DFT results

LiTaOsSi [#216] by RPA@r2SCAN -> heat of formation -0.5 eV per atom
LaZnGa [#194] by MS2 -> N(E) within ~0.2 eV of EF 0.698 states/eV per atom
Ir₂Ru [#71] by DFT (r2SCAN) -> mass density 19.25 g/cm^3, average nearest-neighbor distance 2.686 Å, unit cell dimension a 2.701 Å, lattice constant b 3.823 Å, lattice constant c 8.112 Å, Ru-site bond length averaged over the 12 nearest neighbours 2.701 Å
Li₂HgTe₂ [#139] by PBEsol+D3(BJ) -> volume 27 Å³/atom
Y₂RuTe [#166] by hybrid DFT (HSE06) -> calculated bandgap energy 0.0 eV
YHfSb [#139] by HSE12s -> calculated bandgap energy 0.0 eV
1T-VSe2 [P-3m1], -2% uniaxial strain along [0001] by DFT (LDA) (remark: doubtful) -> volume 18 Å³/atom
MgScHf [P4/nmm] by hybrid DFT (HSE06) -> calculated bandgap energy 0.0 eV